DFT results

compound; space group; case; functional; modulus of rigidity (G) [GPa]; modulus of elasticity in tension [GPa]
AlBO₄V; Pnma; -; r2SCAN+U; 79; 206
CMgN₂Ti₂; P-3m1; -; DFT-PBEsol; 172; 412
B₇Re₅; P-6m2; spin-restricted; DFT-r2SCAN; 267; 642
CuFeO₅Y₂; P31m; -; r2SCAN+U; 45; 122
BaFePdAs2; P3m1; -; DFT-r2SCAN; 31; 80
Fe₂GeSiY; I4mm; -; DFT-r2SCAN; 66; 168
Zr2NbGe2; P4/mbm; -; DFT-r2SCAN; 97; 240
AsBe₂N₃; Cmc2₁; -; r2SCAN+rVV10; 166; 393
CuGaNiS₃; C222₁; -; DFT-r2SCAN; 34; 90
Pd₅Sc₄Sr; P4/mmm; -; DFT-r2SCAN; 36; 96
Mg₅Mn₃O₈; R-3m; -; r2SCAN+U; 102; 254
ErGaMn; Pnma; -; DFT-r2SCAN; 52; 126
YGa(BO3)2; C2; -; r2SCAN+rVV10; 44; 116
TiMoO4F2; Pm; -; r2SCAN+rVV10; 50; 118
Fe2AlC; P63/mmc; -; DFT-r2SCAN; 112; 279
CrS₂Ta₂; I4/mmm; -; DFT-r2SCAN; 41; 103